First-principles data

Task: estimate the PBEsol result for Pd₆NiAl₂ [No. 69].
Answer: density of states within about 0.2 eV of the Fermi energy 0.585 states/eV per atom, polycrystalline shear modulus in the Voigt-Reuss-Hill approximation 60.11 GPa, Hill-averaged Young's modulus 163.1 GPa, Hill-averaged Poisson ratio 0.356, polycrystalline longitudinal elastic wave velocity vl 5.170 km s⁻¹ and polycrystalline transverse sound velocity 2.443 km s⁻¹

Task: estimate the r2SCAN result for a (001)-oriented surface of BaPt₄Al₄ [No. 87] (9.2 Å film) (remark: doubtful).
Answer: density of states within about 0.2 eV of the Fermi energy 0.509 states/eV per atom

Q: What does r2SCAN+rVV10 give for CoTi₂Ge₂ [No. 127]?
A: The density of states within about 0.2 eV of the Fermi energy is 0.519 states/eV per atom.

Q: What does HSE06 give for a (100)-oriented surface of MgZr₃ [No. 59] (10.3 Å film)?
A: The density of states within about 0.2 eV of the Fermi energy is 0.804 states/eV per atom.

Q: What does vdW-DF-cx give for a slab cut parallel to the (100) plane of Mn₃Ga₂Al₂ (about 8 Å thick (on the ordered crystal's own axes), with In for the outermost Al)?
A: The density of states within about 0.2 eV of the Fermi energy is 0.705 states/eV per atom, the spin polarisation near the Fermi level is -4.69 % and the largest single-site spin moment (m_max) is 2.915 μB.

Q: What does r2SCAN+rVV10+SOC give for a (110)-oriented surface of Pd₄AuZn₅ [No. 123] (4.1 Å film)?
A: The density of states within about 0.2 eV of the Fermi energy is 0.374 states/eV per atom.

Task: estimate the r2SCAN+SOC result for a (111)-oriented surface of Ir₃Rh [No. 221] (4.4 Å film) (remark: doubtful).
Answer: density of states within about 0.2 eV of the Fermi energy 1.312 states/eV per atom

Task: estimate the r2SCAN+rVV10 result for a (001)-oriented surface of Ni₄Au₃ [No. 139] (12.1 Å film).
Answer: density of states within about 0.2 eV of the Fermi energy 0.807 states/eV per atom, spin polarisation near the Fermi level -65.05 % and largest single-site spin moment (m_max) 0.815 μB

Q: What does LDA give for a slab cut parallel to the (100) plane of MoCo₂Pt (about 7 Å thick)?
A: The density of states within about 0.2 eV of the Fermi energy is 1.365 states/eV per atom, the spin polarisation near the Fermi level is -24.11 % and the largest single-site spin moment (m_max) is 0.983 μB.

Q: What does vdW-DF2 give for a (0001)-oriented surface of MoPt₃Ni₃ [No. 176] (6.4 Å film)?
A: The density of states within about 0.2 eV of the Fermi energy is 0.983 states/eV per atom.

Task: estimate the MS-PBEl result for TaSn₂Se₆ [No. 12].
Answer: density of states within about 0.2 eV of the Fermi energy 0.196 states/eV per atom

Q: What does TM give for a (10-10) film of YbZnPb (about 8 Å thick, with Hg for the outermost Zn) (remark: doubtful)?
A: The density of states within about 0.2 eV of the Fermi energy is 0.528 states/eV per atom.

Task: estimate the LDA result for the (110) surface of Mg2NiCu [Fm-3m] (6.5 Å film).
Answer: density of states within about 0.2 eV of the Fermi energy 0.479 states/eV per atom

Q: What does r2SCAN+rVV10 give for Rh₈In [No. 139]?
A: The density of states within about 0.2 eV of the Fermi energy is 1.555 states/eV per atom.

Task: estimate the HSE06 result for a (110)-oriented surface of La₂AuGe [No. 225] (5.3 Å film) (remark: doubtful).
Answer: density of states within about 0.2 eV of the Fermi energy 0.901 states/eV per atom

Task: estimate the HSE06 result for a (100)-oriented surface of CaPdAgSi₂ [No. 119] (8.4 Å film) (remark: doubtful).
Answer: density of states within about 0.2 eV of the Fermi energy 0.369 states/eV per atom

Q: What does HSE06 give for a (001)-oriented surface of Hf₂CoN₂ [No. 139] (5.8 Å film)?
A: The density of states within about 0.2 eV of the Fermi energy is 0.166 states/eV per atom and the largest single-site spin moment (m_max) is 1.330 μB.

Task: estimate the r2SCAN result for a (100)-oriented surface of KAgF₅ [No. 12] (4.2 Å film).
Answer: density of states within about 0.2 eV of the Fermi energy 0.069 states/eV per atom

Q: What does SG4 give for a (10-10)-oriented surface of CaY₂Cu₆ [No. 191] (18.8 Å film) (remark: doubtful)?
A: The density of states within about 0.2 eV of the Fermi energy is 0.621 states/eV per atom.

Q: What does PBEsol give for the (110) surface of BaSr2Zn [P4mm] (8.5 Å film) (remark: doubtful)?
A: The density of states within about 0.2 eV of the Fermi energy is 1.346 states/eV per atom.

Q: What does r2SCAN give for a (100)-oriented surface of HfZrBi [No. 62] (11.2 Å film)?
A: The density of states within about 0.2 eV of the Fermi energy is 0.825 states/eV per atom.

Task: estimate the PBEsol result for the (001) surface of CoNi4 [I4/m] (6.9 Å film).
Answer: density of states within about 0.2 eV of the Fermi energy 1.436 states/eV per atom, spin polarisation near the Fermi level -80.60 % and largest single-site spin moment (m_max) 1.947 μB

Q: What does PBEsol give for a (010)-oriented surface of Zr₂Ru₃PdSi₃ [No. 38] (21.7 Å film)?
A: The density of states within about 0.2 eV of the Fermi energy is 0.578 states/eV per atom.

Q: What does WC give for CaFeNiSi2 [I-4m2]?
A: The density of states within about 0.2 eV of the Fermi energy is 0.516 states/eV per atom.